Computed values

DFT-r2SCAN predicts that an O atom (bonded to 4 In; 3.47 Å from the defect) at interstitial H (charge -1; as a hydroxyl; nearest metals In at 2.6 Å, In at 2.7 Å, In at 2.7 Å, In at 2.7 Å and In at 2.9 Å) in In2O3 in the amorphous state (remark: such values missed their lab check; a learned potential made the glass; it may ionize in a larger cell; metals trap two of the electrons, and in HSE06 such forms are almost never as stable as charge +1) has a ¹⁷O C_Q of -1.40 MHz and a quadrupolar asymmetry of 0.73. HSE06 on r²SCAN geometries gives an O atom (bonded to 3 Ga; 3.54 Å from the defect) at an O vacancy (charge +2; the missing O was bonded to 1 In and 2 Ga; nearest metals Ga at 1.7 Å, Ga at 2.3 Å, In at 2.5 Å, Ga at 3.0 Å and Ga at 3.2 Å) in a-InGaO (In:Ga = 1:5) (remark: such values missed their lab check; a learned potential made the glass) a ¹⁷O C_Q of 5.33 MHz.